DFT results

An N atom (bonded to 3 Si at 1.74 to 1.82 Å; 4.8 Å into the amorphous Si3N4 from the interface) in a stack of Si3N4 layer on the (1-100) surface of GaN was studied in r2SCAN ΔSCF on HSE06 geometries (remark: atoms' shifts narrowly missed their lab check; one small model of the interface; includes this model's interface dipole), where its core-level shift (CLS) of N 1s from its mean binding energy at interior sites of the GaN equals -0.12 eV.